Q: What does r2SCAN give for Hf3BN (R-3m)?
A: The density ρ is 12.80 g/cm3, the energy of cohesion is 7.18 eV/atom and the Fermi-level density of states is 0.634 per eV per atom.

Q: What does PBE give for TaMn2B4 (Immm)?
A: The density ρ is 8.99 g/cm3, the E_hull (compound itself excluded from the hull) is -26 meV/atom, the energy of cohesion is 6.43 eV/atom and the Fermi-level density of states is 0.36 per eV per atom.

Task: estimate the r2SCAN result for NpNi2 (Fd-3m).
Answer: density ρ 13.18 g/cm3, E_hull (compound itself excluded from the hull) -35 meV/atom, energy of cohesion 4.86 eV/atom and Fermi-level density of states 0.49 per eV per atom

Q: What does r2SCAN give for MgCr5SeS7 (R3m)?
A: The density ρ is 3.68 g/cm3, the energy of cohesion is 4.11 eV/atom and the Fermi-level density of states is 0.314 per eV per atom.